DFT results

r2SCAN run on tantalum disilicide (No. 180), suspended 0.58 nm diameter [10-10]-oriented nanowire, 15 atoms per unit cell, composition Ta₅Si₁₀ (remark: partly reconstructed from the ideal cut) finished: average change in bond distances from the unrelaxed bulk cut to the optimized geometry = 6.1 %, maximum internuclear distance across the wire = 5.2 Å
r2SCAN run on AuAl2 (Fm-3m), free-standing 0.47 nm diameter [110] nanowire, 4 atoms per repeat, as Al3Au (remark: partly reconstructed from the ideal cut) finished: average change in bond distances from the unrelaxed bulk cut to the optimized geometry = -7.0 %, maximum internuclear distance across the wire = 3.9 Å
r2SCAN run on Al₃Hf (No. 139), suspended 1.05 nm diameter [100]-oriented nanowire, tI8 D0₂₂ lattice, 20 atoms per period along the axis, as Al₁₅Hf₅ (remark: partly reconstructed from the ideal cut) finished: average change in bond distances from the unrelaxed bulk cut to the optimized geometry = -2.0 %, maximum internuclear distance across the wire = 9.7 Å
r2SCAN run on Cu2Al3 (P-3m1), free-standing 0.86 nm diameter [0001] nanowire, 20 atoms per repeat, as Al12Cu8 finished: average change in bond distances from the unrelaxed bulk cut to the optimized geometry = -0.7 %, maximum internuclear distance across the wire = 7.1 Å
r2SCAN run on hafnium disilicide (No. 63), suspended 0.58 nm diameter [100]-oriented nanowire, 6 atoms per unit cell, composition Hf₂Si₄ (remark: magnetic here, unlike the bulk, perhaps spuriously) finished: average change in bond distances from the unrelaxed bulk cut to the optimized geometry = -4.9 %, maximum internuclear distance across the wire = 3.9 Å
r2SCAN run on osmium monosilicide (No. 221), suspended 0.87 nm diameter [111]-oriented nanowire, 24 atoms per unit cell, composition Os₁₂Si₁₂ finished: average change in bond distances from the unrelaxed bulk cut to the optimized geometry = -1.7 %, maximum internuclear distance across the wire = 7.0 Å
r2SCAN run on Al3Ir (P63/mmc), free-standing 0.45 nm diameter [0001] nanowire, 8 atoms per repeat, as Al6Ir2 (remark: partly reconstructed from the ideal cut; magnetic here, unlike the bulk, perhaps spuriously) finished: average change in bond distances from the unrelaxed bulk cut to the optimized geometry = -0.6 %, maximum internuclear distance across the wire = 2.9 Å
r2SCAN run on Ir (Fm-3m), free-standing 1.52 nm diameter [111] nanowire, 85 atoms per repeat finished: average change in bond distances from the unrelaxed bulk cut to the optimized geometry = -1.2 %, maximum internuclear distance across the wire = 14.0 Å